First-principles data

compound & symmetry & system & theory & remark & result \\
\hline
bare CoSi₂(111) slab whose topmost trilayer is Si–Co–Si & - & reacted SOCl2 (split into OS (on Co and Si) and 2 × Cl (on Co and Si)), 0.91 nm⁻² coverage & r²SCAN on r²SCAN+rVV10 geometries & other products may be lower & work function after adsorption 5.13 eV \\
β-trisilicon tetranitride & P6₃/m, no. 176 & Au_Si, orientationally averaged, 1×10²⁰ cm⁻³ defects in the -3 charge state, Au displaced from the lattice site on relaxation, without phonon–carrier scattering & r²SCAN + T-matrix and Boltzmann transport & this method missed its lab check on dopants that give free carriers; the defect's scattering is probably a little low; this method makes the pure crystal's conductivity far too high & excess thermal resistivity at 300 K 21 m K/kW \\
amorphous SiO2 with 4.1 OH per nm² & - & reaction O-H* + Ru(acac)3 → O-Ru(acac)2* + Hacac (Ru(acac)3 = tris(acetylacetonato)ruthenium) at a full inhibitor layer of bis(dimethylamino)dimethylsilane (bound by SiMe2(NMe2)2 + H* → SiC4H12N* + C2H7N; 2.1 per nm²), 1.45 nm² cell, gas at 10 Pa & transition-state theory on HSE06-D3(BJ)//r²SCAN+rVV10 & not checked against measurements; crowded by its periodic images; one patch of a glass that a learned potential made; the slab has a lower form; with estimated vibrations & Arrhenius activation energy of the surface reaction starting from the adsorbed state at 250 °C 3.34 eV; base-10 logarithm of the unimolecular rate constant from the adsorbed state in s⁻¹ at 250 °C -21.6 \\
gaseous ZrCl3(OSiMe3) & - & name: trichloro(trimethylsiloxo)zirconium & ωB97M-V without VV10//ωB97X-D3(BJ) & - & μ 3.52 D \\
Ge (germanium) & - & Hᵢ, in the lowest-lying minimum on its diffusion path & DFT (PBEsol) & the same calculation in r2SCAN missed its lab check & lowest eigenvalue of the elastic dipole tensor in charge state -1, with the Fermi level at the VBM (positive for lattice expansion) 1.1 eV; middle eigenvalue of the elastic dipole tensor, charge state -1, EF at the valence band maximum (positive for lattice expansion) 1.7 eV; largest eigenvalue of the defect force-dipole tensor at charge -1, with the Fermi level at the valence band edge (positive when the defect expands the lattice) 1.7 eV \\
reactant complex of the gas-phase ligand exchange Ru(EtCp)(dmpd) + Al(CH3)3 → Ru(dmpd)(CH3) + Al(EtCp)(CH3)2 & - & singlet; dmpd: 2,4-dimethylpentadienyl & ωB97X-D3(BJ) & - & entropy relative to the separated reactants at 298 K and 1 bar -200.0 J/(mol K); r(Ru–Al) for the extra bond linking the two reactants 2.89 Å; bond order (Mayer) of the additional Ru···Al bonding interaction between the reactants 0.13; overall charge on the first reactant's atoms by Hirshfeld (stockholder) partitioning 0.37 e \\
amorphous Al₂O₃ surface with an OH density of 7.2 nm⁻² & - & reaction [C6H6N]* + MoOCl4 → Cl* + [C6H6N]MoOCl3 at a full inhibitor layer of aniline (bound by aniline + OH* → C6H6N* + H2O; 4.5 per nm²), less one molecule per cell,, slab cell with a surface area of 1.11 nm² & r²SCAN+rVV10 & not checked against measurements; one patch of a glass that a learned potential made; the slab has a lower form & energy of the separated products relative to the separated reactants -0.38 eV \\
the gas-phase reaction PH2Br → PH + HBr & - & - & transition-state theory on ωB97M(2)//ωB97M-V & not checked against measurements; the products need a change of spin & base-10 logarithm of the high-pressure limiting rate constant (in s⁻¹) at 200 °C -18.6; base-10 logarithm of the high-pressure limiting rate constant (in s⁻¹) at 300 °C -12.8; base-10 logarithm of the high-pressure limiting rate constant (in s⁻¹) at 400 °C -8.8 \\
clean C54-TiSi₂(001) & - & O atom (bonded to Si and Ti of the surface) of adsorbed atomic O, 0.64 nm⁻² coverage & r²SCAN ΔSCF on r²SCAN+rVV10 geometries & its lab check passed, but had no case like this; the thin slab distorts; the surface is metastable, as it has a lower form & O 1s core-electron binding energy (CEBE) from EF on a scale anchored to one measured line 529.89 eV \\
amorphous InGaZnO₄ with a low mass density of 5.53 g cm⁻³ & - & Ga atom (bonded to 5 O; 2.97 Å from the defect) at interstitial H (charge -1; as a hydroxyl; nearest metals Zn at 2.3 Å, Zn at 2.4 Å, Ga at 3.0 Å, In at 3.0 Å and Zn at 3.0 Å) & HSE06 on r²SCAN geometries & such values missed their lab check; a learned potential made the glass; metals trap two of the electrons, and in HSE06 such forms are almost never as stable as charge +1; includes a lasting rearrangement of the glass & ⁷¹Ga quadrupolar coupling constant C_Q -18.5 MHz \\
an isolated pair of neutral N and Pd atoms & - & lowest electronic state found, relative to the separate atoms & scalar-relativistic CCSD(T) & not checked against measurements & potential energy of interaction with the atoms 1 Å apart 36.24 eV; potential energy of interaction with the atoms 1.1 Å apart 20.46 eV; potential energy of interaction with the atoms 1.2 Å apart 10.97 eV; potential energy of interaction with the atoms 1.3 Å apart 5.110 eV; potential energy of interaction with the atoms 1.4 Å apart 1.634 eV; potential energy of interaction with the atoms 1.5 Å apart -0.319 eV \\
Cu(111)/bcc Ta(110) CSL heterointerface containing Ag & - & solute coverage 1 atom per 0.78 nm², 14:10 coincidence cell, 10.2° rotation, Ta strained 3.1% and -2.7% & DFT (PBEsol) & the same calculation in r2SCAN missed its lab check; an idealized interface, with no sites tried inside the Ta; the conductor would break within itself first & effect of solute on work of separation, per solute atom, Rice-Wang (positive = cohesion-enhancing, negative = embrittling), Ta-side fracture surface carrying the solute -0.59 eV \\